amorphous phase of In-Ga-Zn-O with 1:2:1 cation stoichiometry, Ga atom (bonded to 4 O at 1.82 to 1.89 Å), quenched structure 3, no defects by r²SCAN (remark: such values missed their lab check; a learned potential made the glass) => quadrupole coupling C_Q of ⁷¹Ga 36.3 MHz, field-gradient asymmetry η 0.26
a-InGaZnO4 (cooling rate 270 K/ps), Ga atom (bonded to 4 O at 1.80 to 1.91 Å), quenched structure 2, no defects by HSE06 on r2SCAN geometries (remark: such values missed their lab check; a learned potential made the glass) => quadrupole coupling C_Q of ⁷¹Ga 20.8 MHz
amorphous phase of In-Ga-Zn-O with 2:1:1 cation stoichiometry, Ga atom (bonded to 4 O; 3.77 Å from the defect) at an O vacancy holding one H (charge -1; as H on metal; the missing O was bonded to 2 In and 1 Ga; nearest metals In at 1.9 Å, Ga at 2.1 Å, In at 2.3 Å, Zn at 2.7 Å and Zn at 3.2 Å) by r²SCAN (remark: such values missed their lab check; a learned potential made the glass; it may ionize in a larger cell; metals trap two of the electrons, and in HSE06 such forms are almost never as stable as charge +1) => quadrupole coupling C_Q of ⁷¹Ga -5.2 MHz, field-gradient asymmetry η 0.31
amorphous-phase Ga2O3, Ga atom (bonded to 4 O; 3.93 Å from the defect) at an O vacancy holding one H (charge -1; as H on metal; the missing O was bonded to 4 Ga; nearest metals Ga at 1.9 Å, Ga at 2.1 Å, Ga at 2.2 Å, Ga at 2.3 Å and Ga at 3.2 Å) by LAK on r2SCAN geometries (remark: such values missed their lab check; a learned potential made the glass; metals trap two of the electrons, and in HSE06 such forms are almost never as stable as charge +1) => quadrupole coupling C_Q of ⁷¹Ga 12.4 MHz